Computed values

PET-OMat-S (machine-learned potential) gives a neutral N-site vacancy (VN) in In$_{2}$Al$_{2}$NP$_{3}$ (space group P3m1, no. 156) (32-atom cell, from the pure elements) a defect formation energy of 0.60 eV. DFT (PBEsol) gives a neutral In-site vacancy (VIn) in NaIn$_{3}$ (space group Pm$\bar{3}$m, no. 221) (32-atom cell, In-rich) a defect formation energy of 0.55 eV. MACE-MPA-0 (machine-learned potential) gives a neutral S-site vacancy (v$_{S}$) (site 6 of 7) in Mo$_{2}$V$_{2}$S$_{7}$Se (space group P3m1, no. 156) (36-atom cell, from the pure elements) (remark: doubtful: it includes the strain energy of another functional's geometry) a defect formation energy of 2.23 eV. PET-OMat-S (machine-learned potential) predicts that neutral antisite Cu on the Sb sublattice (CuSb) in Cs$_{4}$RbCuSb$_{2}$ (space group R$\bar{3}$m, no. 166) (32-atom cell, from the pure elements) has a defect formation energy of 3.00 eV.